Computed values

EAM (force field) predicts that FeNi2 in I4/mmm (remark: without LO-TO splitting) has a highest optical phonon frequency at Γ of 262 cm^-1.
r²SCAN gives Li4Nb3Mn3Te2O16 in Cm (+2.4% [010] uniaxial strain, lateral dimensions fixed) (remark: not the ground state; doubtful) a harmonic average of the effective mass of holes over crystal directions of 5.625 m₀.
PBE+D3(BJ) predicts that ordered W0.5Mo0.5S2 in P-3m1 has a unit cell dimension a of 3.152 angstrom, a c-axis lattice parameter of 24.23 angstrom, a mass per unit volume of 6.500 g cm⁻³ and an average distance from each atom to its closest neighbor of 2.404 angstrom.
PBE+U gives GeCr4O7 in P63 a cell volume per atom of 11.5 A^3/atom.
PBE+D3 gives CuCl2 in P4/mmm a mean Fermi velocity ⟨vF⟩ of 4.343 10⁵ m/s.
LDA+U gives BiFeO3 in R3c (no spin) (remark: doubtful: it includes the strain energy of another functional's geometry) a ΔE relative to the FM-initialized calculation of 1479 meV per Fe atom.
r²SCAN predicts that Zr4WC5 in R-3m (-1% (0001) biaxial strain) has a unit cell dimension a of 3.241 angstrom, a c-axis lattice parameter of 40.41 angstrom, a mass per unit volume of 8.250 g cm⁻³, an average distance from each atom to its closest neighbor of 2.288 angstrom, a shortest center-to-vertex distance in the C coordination polyhedron of 2.220 angstrom and a longest C bond length in the first coordination shell of 2.343 angstrom.
HSE06@PBE predicts that HfSi3C4 in P3m1 has a calculated energy band gap of 1.71 eV.
GGA-PBE gives CrMnPSb in P3m1 a DOS within ~0.2 eV of EF of 0.556 states/eV per atom, a mean Fermi velocity ⟨vF⟩ of 3.528 10⁵ m/s, a spin polarisation of the electronic states near the Fermi level of 0.09 % and a largest local magnetic moment (spin contribution) of 2.895 μB.
GGA-PBEsol gives a 2D slab of VSnSe4 (uniaxial strain εyy = -2%, y in-plane and ⊥ shortest lattice vector) a DOS within ~0.2 eV of EF of 0.456 states/eV per atom, a strain energy per atom of 3.268 meV per atom and a uniaxial stress (tension positive) of -1.360 N/m.
GGA-PBEsol gives Ta3V3C2N in P3 a DOS within ~0.2 eV of EF of 0.435 states/eV per atom.
HSE06 predicts that GeZnSnO4 in Pmma has a calculated smallest valence-to-conduction band gap at the same k-point of 0.919 eV.
r²SCAN predicts that MgPt in R-3m has a calculated energy band gap of 0.00 eV.
GGA-PBEsol gives lithium calcium aluminium fluoride in P-31c (+1.5% (0001) biaxial strain, out-of-plane dimension fixed) an average distance from each atom to its closest neighbor of 1.900 angstrom, a shortest center-to-vertex distance in the Li coordination polyhedron of 2.038 angstrom and a longest Li bond length in the first coordination shell of 2.038 angstrom.
rev-vdW-DF2 predicts that Sn3CdO4 in C2/m (+1.2% (001) biaxial strain) has a calculated energy band gap of 0.73 eV.
GGA-PBEsol predicts that Sr2HfPbO6 in Pmm2 (keeping the Sr2HfTiO6 lattice) has an average distance from each atom to its closest neighbor of 2.124 angstrom and an average Pb-site bond length (6 nearest neighbors) of 2.029 angstrom.
r2SCAN+rVV10 predicts that CdSnSe2 in P-6m2 (P = 3 GPa) has a DOS within ~0.2 eV of EF of 0.341 states/eV per atom.
PBE+D3(BJ) predicts that ordered SnPtS3.5Se0.5 in P3m1 has an effective mass of electrons of 0.39 m₀.
LDA gives Ga3P2As in Cm (remark: doubtful: it includes the strain energy of another functional's geometry) an E_form of -0.35 eV atom⁻¹.
RPBE predicts that a 2D slab of GeBi2S2Te2 (biaxial in-plane strain ε = +1%) (remark: doubtful) has an EA of 5.16 eV.
GW (G0W0@PBE) gives ScAlP2 in P3m1 (at 2 GPa) a calculated smallest valence-to-conduction band gap at the same k-point of 2.692 eV.
GGA-PBEsol gives ThNi2Ge2 in I4/mmm (+1.5% biaxial strain in the (001) plane) (remark: without LO-TO splitting) a highest optical phonon frequency at Γ of 249 cm^-1.
GGA-PBE predicts that NiAgIn4 in I422 has an E_form of -0.03 eV atom⁻¹.
GGA-PBEsol predicts that MgLi2 in Fd-3m (+1% biaxial strain in the (001) plane) has a mass per unit volume of 1.056 g cm⁻³, an average distance from each atom to its closest neighbor of 2.914 angstrom, a shortest center-to-vertex distance in the Mg coordination polyhedron of 3.220 angstrom, a longest Mg bond length in the first coordination shell of 3.392 angstrom and a lattice strain perpendicular to the (001) planes of -0.702 %.
r²SCAN gives MgY2Te4 in P-6m2 (+1% (0001) biaxial strain) an effective mass of electrons of 0.99 m₀.
AM05 gives ordered PbS0.2Te0.8 in I4/mmm (-1% (001) biaxial strain) a cell volume per atom of 32.1 A^3/atom.
GGA-PBE predicts that SnGe4C in P3m1 has a bulk elastic modulus of 57 GPa.
GGA-PBE predicts that GeTiO4 in F-43m (-1.5% (001) biaxial strain) (remark: without LO-TO splitting) has a highest optical phonon frequency at Γ of 1005 cm^-1.
GGA-PBE gives ordered SrS0.25Se0.75 in R-3m (uniaxial [11-20] strain of +0.5%) a cell volume per atom of 30.5 A^3/atom.
GGA-PBEsol gives HfNbCN in P4/mmm a lowest Γ-point phonon frequency excluding acoustic modes (imaginary reported as negative) of 175.0 cm^-1.
SevenNet-l3i5 (machine-learned potential) predicts that NiAu in C2/m (-3% (100) biaxial strain) has a cell volume per atom of 14.2 A^3/atom.
r²SCAN gives AuCu3-type LaTl3 a cell volume per atom of 28.6 A^3/atom.